wurtzite Al0.67Sc0.33N with B on 16.7% of the cation sites, (0001) film at 0% biaxial strain, one quasi-random Al24Sc16B8N48 cell
functional: r²SCAN+rVV10
crystallographic density: 3.386 g/cm³
ω_eff,⊥ of the polar phonons (⊥ c): 582 cm⁻¹
effective polar phonon frequency along c: 434 cm⁻¹

silicon-rich hydrogenated amorphous silicon nitride (SiN:H) with 13% H
functional: r²SCAN+rVV10
remark: the glass is a bond-switching model
mass-to-volume ratio: 2.63 g/cm³

solid Al(C7H18N2)H3 (C7H18N2 has SMILES CN(C)CCCN(C)C), chain structure, space group Pbca, 8 formula units per primitive cell
functional: rev-vdW-DF2
dens.: 1.013 g/cm³
minimum cell length: 12.072 Å
middle lattice constant: 12.283 Å
largest lattice constant: 14.172 Å

solid Ga2(C8H14BO)2(Me)4 (C8H14BO has SMILES [O-]B1C2CCCC1CCC2), molecular crystal, space group Ibam, 2 formula units per primitive cell
functional: rev-vdW-DF2
dens.: 1.353 g/cm³
minimum cell length: 9.995 Å
middle lattice constant: 12.507 Å
largest lattice constant: 18.594 Å

B-doped wurtzite AlN (25% of cations replaced), dopants in full columns along [0001], stress-free, Al36B12N48 cell
functional: r²SCAN+rVV10
crystallographic density: 3.355 g/cm³
ω_eff,⊥ of the polar phonons (⊥ c): 668 cm⁻¹
effective polar phonon frequency along c: 645 cm⁻¹

polar orthorhombic Hf0.5Zr0.5O2 (space group 29) with cation-site Dy at 6.25% and compensating O vacancies on 1.56% of the O sublattice, stress-free, one quasi-random Hf15Zr15Dy2O63 cell
functional: r²SCAN+rVV10
crystallographic density: 8.238 g/cm³
effective frequency of the polar lattice vibrations: 303 cm⁻¹

WC [#187], randomly distributed B_C substitutional defects, 11.8 per 100 lattice sites, or 24% of the C sites
functional: PBEsol
volumetric mass density: 15.5 g/cm³
relative volume difference from the pristine crystal with the same number of sites (uncertain by 0.5 percentage points or more): 2.0 %

ZrO2, tetragonal, S.G. P42/nmc, N on 3.12% of anion sites, compensating O vacancies on 1.56% of O sites, clamped to the polar phase's (001) plane at +2% biaxial strain, in its own lowest orientation, Zr32O61N2 cell
functional: r²SCAN+rVV10
remark: the tetragonal cell is distorted, and is tetragonal only on average
crystallographic density: 5.769 g/cm³
effective frequency of the polar lattice vibrations: 352 cm⁻¹

Ni2Al3 [#164], randomly distributed Al_Ni substitutional defects, 6.0 per 100 lattice sites, or 15% of the Ni sites
functional: PBEsol
volumetric mass density: 4.47 g/cm³
relative volume difference from the pristine crystal with the same number of sites (uncertain by 0.5 percentage points or more): 4.3 %

Ni2Si [#62], randomly located nickel vacancy defects (V_Ni), 3.1 per 100 lattice sites, or 5% of the Ni sites
functional: PBEsol
volumetric mass density: 7.40 g/cm³
relative volume difference from the pristine crystal with the same number of sites (uncertain by 0.5 percentage points or more): -1.0 %

polar o-Hf0.5Zr0.5O2 with 6.25% of the cations replaced by Ti, (001) film at -3% biaxial strain, one quasi-random Hf15Zr15Ti2O64 cell
functional: r²SCAN+rVV10
crystallographic density: 8.408 g/cm³
effective frequency of the polar lattice vibrations: 330 cm⁻¹

solid W(C8H10NO)2O2 (C8H10NO has SMILES CC(C)([O-])c1ccccn1), molecular crystal, space group Pbca, 8 formula units per primitive cell
functional: rev-vdW-DF2
dens.: 1.853 g/cm³
minimum cell length: 14.387 Å
middle lattice constant: 14.604 Å
largest lattice constant: 16.658 Å

Al0.67Sc0.33N (wurtzite), B content 8.33% of cation sites, stress-free, one quasi-random Al28Sc16B4N48 cell
functional: r²SCAN+rVV10
crystallographic density: 3.378 g/cm³
ω_eff,⊥ of the polar phonons (⊥ c): 605 cm⁻¹
effective polar phonon frequency along c: 420 cm⁻¹

polar orthorhombic (Pca21) Hf0.5Zr0.5O2 with Ge on 6.25% of the cation sites, (111) film at -1% biaxial strain, one quasi-random Hf15Zr15Ge2O64 cell
functional: r²SCAN+rVV10
crystallographic density: 8.193 g/cm³
effective frequency of the polar lattice vibrations: 303 cm⁻¹

tetragonal (P42/nmc) ZrO2 with B on 6.25% of the cation sites and compensating vacancies on 1.56% of the O sites, stress-free, one quasi-random Zr30B2O63 cell
functional: r²SCAN+rVV10
remark: the tetragonal cell is distorted, and is tetragonal only on average
crystallographic density: 5.822 g/cm³
effective frequency of the polar lattice vibrations: 274 cm⁻¹

Al0.75Sc0.25N (wurtzite), Ga content 8.33% of cation sites, (0001) film at -1% biaxial strain, one quasi-random Al32Sc12Ga4N48 cell
functional: r²SCAN+rVV10
crystallographic density: 3.639 g/cm³
ω_eff,⊥ of the polar phonons (⊥ c): 628 cm⁻¹
effective polar phonon frequency along c: 535 cm⁻¹